Calculated properties

With HSE06, we obtain for V6AlSn (Amm2) a computed energy band gap of 0.00 eV.

Calculations on HfPbS₃Te (P3m1) with PET-MAD-S 1.6 (machine-learned potential) (remark: doubtful: it includes the strain energy of another functional's geometry) yield a heat of formation of -0.93 eV atom⁻¹.

Calculations on Sc₆CuAuIn₄ (I4/mmm) (+3% equibiaxial strain in (001)) with HSE06 yield a density of states within about 0.4 eV of the Fermi energy of 0.468 states/eV per atom, a strain-induced change in total energy of 10.44 meV per atom and a mean in-plane stress σ∥ (positive = tensile) of 2.471 GPa.

Calculations on WOI₄ (I4/m) with rVV10 yield a volume of 31.4 A^3/atom.

Calculations on NbPt (Amm2) (uniaxial [001] strain of +0.5%) with SCAN+rVV10 yield a density of states within about 0.2 eV of the Fermi energy of 0.818 states/eV per atom, a strain-induced change in total energy of 0.257 meV per atom and a uniaxial stress (tension positive) of 1.114 GPa.

Calculations on In₇PSb₆ (I4̄m2) with HSEsol yield a computed energy band gap of 0.20 eV.

With LDA, we obtain for W₂Ru₃Ag₃ (Amm2) (in the unit cell of W₂Ru₃Ir₃) a density of states within about 0.2 eV of the Fermi energy of 0.610 states/eV per atom.

Calculations on HfPtNi₂ (P4/mmm) (in the unit cell of HfPtPd₂) with LDA yield a density of states within about 0.2 eV of the Fermi energy of 0.428 states/eV per atom, an average band velocity magnitude at EF of 2.083 10⁵ m/s and a maximum site-projected spin moment of 0.000 μ_B.